Simulation summary

- the reaction Ir(C2H4)2(acac)* → Ir(C2H4)(acac)* + C2H4* on Ir(111) precovered with 5.6 CO per nm², 1.61 nm² cell, acac: acetylacetonate: optB88-vdW//rev-vdW-DF2 (remark: the same calculation in rev-vdW-DF2 missed its lab check on clean surfaces' barriers) activation energy (Ea) relative to the adsorbed reactant state 0.66 eV, apparent activation energy relative to the gas-phase reactant -1.03 eV
- reaction Ru(dmpd)2* → Ru(CH3C(CH)CHC(CH2)CH3)(dmpd)* + H* on Ru(0001), dmpd: 2,4-dimethylpentadienyl: optB88-vdW//rev-vdW-DF2 (remark: the same calculation in rev-vdW-DF2 missed its lab check) activation energy (Ea) relative to the adsorbed reactant state 0.29 eV, apparent activation energy relative to the gas-phase reactant -1.13 eV
- Mo(CH2CHCH2)(CO)2* fragmentation step giving Mo(CO)2* + CH2CHCH2* on an Mo(111) slab: rev-vdW-DF2 (remark: this method missed its lab check; the barrier may be far too high, as the path may not begin at the reactant's lowest pose) activation energy (Ea) relative to the adsorbed reactant state 0.73 eV
- the reaction Rh(chd)* → Rh(cyclo[CH2CHCHCHCHCH])* + H* on Rh(100), chd: 1,3-cyclohexadiene: rev-vdW-DF2 (remark: this method missed its lab check) activation energy (Ea) relative to the adsorbed reactant state 0.77 eV